| Compound | Symmetry | System | Functional | Remark | Result |
|---|---|---|---|---|---|
| Pd₃Cu | I4/mmm, No. 139 | - | r²SCAN | - | lowest zone-center optical phonon frequency (negative if imaginary) 119.5 1/cm |
| Zr3Zn | Pmmm | - | HSE06 | - | calculated VBM–CBM gap 0.00 eV |
| MgCd₄S₂Se₃ | R3m, No. 160 | in the unit cell of MgZn₄S₂Se₃ | rVV10 | - | calculated VBM–CBM gap 0.82 eV |
| Pd2NiGa | P4/mmm | - | r²SCAN | - | E_f -0.38 eV/atom |
| HfSSe | P3m1, No. 156 | in the unit cell of MoSSe | r2SCAN+D3(BJ) | - | mean nearest-neighbour (NN) spacing 2.518 Å; mean bond length between the Hf site and its 6 nearest neighbours 2.532 Å |
| Cd8S7O | P3m1 | - | B3LYP | - | calculated VBM–CBM gap 2.03 eV |
| Ti₂AuB₂ | Cmmm, No. 65 | - | r²SCAN | - | E_f -0.80 eV/atom |
| Rb2CdF2Cl2 | I4/mmm | at 6 GPa | r²SCAN | - | lowest zone-center optical phonon frequency (negative if imaginary) 62.57 1/cm; average high-frequency dielectric constant 2.678; n_avg (long-wavelength limit, mean over directions) 1.637; birefringence Δn (ne − no) 0.060 |
| Cu₄ZrS₄ | I4̄2m, No. 121 | - | WC | - | mean atomic volume 17.8 A^3/atom |
| SrSnF6 | R-3m | - | r²SCAN | without LO-TO splitting | highest-frequency Γ mode without LO–TO splitting 601 1/cm |
| HgZn5S3Te3 | P3m1 | - | PBEsol | - | calculated VBM–CBM gap 0.00 eV |
| CuPt-ordered Ga2AsSb | R3m | - | PBEsol | - | density of states within about 0.2 eV of the Fermi energy 0.028 states/eV per atom |
| Mg3YAu4 | P4/mmm | - | PET-OMAD-S (machine-learned potential) | - | Voigt–Reuss–Hill shear modulus 28.84 GPa; Hill-averaged Young's modulus 77.88 GPa; C11 133.1 GPa; C12 46.97 GPa; C13 76.52 GPa; C33 113.5 GPa |
| Mg₂Zn₃S₄Se | Imm2, No. 44 | - | PBEsol | - | Voigt–Reuss–Hill shear modulus 24.63 GPa; Hill-averaged Young's modulus 65.80 GPa; Hill-averaged Poisson ratio 0.336; vL (polycrystal) 5.294 km/s; transverse sound velocity vt of the polycrystalline aggregate 2.633 km/s |
| SnIn₄S₇ | P3̄m1, No. 164 | in the unit cell of SnIn₄Se₇ | r2SCAN+rVV10 | - | mean nearest-neighbour (NN) spacing 2.671 Å; mean first-shell distance at the S site 2.761 Å |
| InGa₂P₂As | I4̄m2, No. 119 | - | PBEsol | - | transverse sound velocity vt of the polycrystalline aggregate 2.943 km/s; Debye characteristic temperature from elastic data 344.4 K |